| Crystal | System | Theory | Remark | Result |
|---|---|---|---|---|
| low-cristobalite SiO<sub>2</sub>(101) carrying 4.9 single (Q³) SiOH groups per 100 Å² | reaction O-SiH2(NEt2)* + N2H4 → O-SiH2(NHNH2)* + HNEt2 (co-reactant's ligand exchange; following O-H* + SiH2(NEt2)2 → O-SiH2(NEt2)* + HNEt2; the grafted Si is bonded to one O of the surface), cell area 1.63 nm² | r2SCAN+rVV10 | this method missed its lab check on barriers; a higher saddle may lie on the way; the by-product is still bonded | reverse barrier (from the adsorbed products) 0.03 eV |
| H-terminated Si(111) (one H per surface Si atom) | etch step (*Si)3Si• + IF5(g) → (*Si)3SiF + IF4(g) (the dangling bond taking F from IF5), cell area 1.15 nm² | rev-vdW-DF2//r2SCAN+rVV10 | r2SCAN+rVV10 missed its lab check on barriers; a state is metallic, and so sensitive to the k-mesh; semilocal DFT tends to lower or remove radicals' barriers | reverse barrier (from the adsorbed products) 2.33 eV; overall barrier (largest rise from any state to a later one, desorption included) 0.80 eV |